hafnium (P6_3/mmc), rhodium on a hafnium site at an I2-type (0001) stacking fault; RPBE on r2SCAN geometries (remark: not checked against measurements; a lower structure may be missing); E_seg at the site nearest the fault plane, negative for binding: -0.079 eV; segregation energy at the lowest-energy site near the fault (negative = bound): -0.144 eV
BN (F-43m), Zn on B's site, net spin 1 μB at charge 0 and 0 μB at charge -1; DD-r2SCAN; transition level ε(0/-) measured from the VBM: 1.19 eV; transition level ε(0/-) measured down from the CBM: 5.49 eV
I elimination from adsorbed SiFI3 to adsorbed SiFI2 on Si-terminated ZrSi2(021) (lattice axes c < a < b); optB88-vdW//rev-vdW-DF2 (remark: not checked against measurements); reaction energy with each species adsorbed separately: -1.62 eV
wurtzite gallium nitride, complex of substitutional boron on the gallium site and substitutional iron on the gallium site, charge +1, spin 3, about C1 symmetry, nucleus: B with 3 N at 1.52 to 1.53 Å, part of the defect, 3.16 Å from the atom with the most spin; r2SCAN on HSE06 geometries (remark: a state with opposed spins is lower; not HSE06's ground state); ¹¹B quadrupolar coupling constant CQ: 3.66 MHz; Voronoi atomic spin population ρ: 0.011 electrons